Q: What does r²SCAN+rVV10 give for Cr2K3P3S12 (P2_1/c)?
A: The ΔE to next VB (same spin) is 0.00 eV.

Q: What does r2SCAN meta-GGA give for OsScYO6 (P-31c)?
A: The ΔE_f is -2.62 eV per atom.

Q: What does r2SCAN meta-GGA give for Tm2CaS4 (Pnma) (remark: 4f levels left out)?
A: The E_hull is 0.0 meV/atom and the density is 5.25 g/cm^3.
In experiments on Tm2CaS4 (Pnma), the density is 5.25 g/cm³ (orthorhombic).

Task: estimate the r2SCAN meta-GGA result for Co7Y3B2 (R-3m).
Answer: electric field gradient V_zz at B -0.36 ×10²¹ V/m², EFG asymmetry parameter η at the B site 0.00, absolute value of the nuclear quadrupole coupling constant of boron 0.355 MHz and highest nuclear quadrupole resonance frequency of boron 0.177 MHz

Task: estimate the r2SCAN meta-GGA result for Tc2As3 (P-1).
Answer: average Bader volume per Tc atom 14.8 Å³ and average Bader volume per As atom 17.7 Å³

Q: What does r²SCAN+rVV10 give for calcium diantimonide (Cmcm)?
A: The reflectance dip wavelength is 480 nm and the reflectance R(λ_dip) is 45 %.

Task: estimate the r2SCAN meta-GGA result for ZnCoFeTi (Pmmm).
Answer: total magnetic moment per atom 0.00 μ_B/atom

Task: estimate the r2SCAN meta-GGA result for Zr2Ag2Al (Cmmm).
Answer: electric field gradient V_zz at Al -2.55 ×10²¹ V/m², EFG asymmetry parameter η at the Al site 0.04, absolute value of the nuclear quadrupole coupling constant of aluminum 9.05 MHz and highest nuclear quadrupole resonance frequency of aluminum 2.72 MHz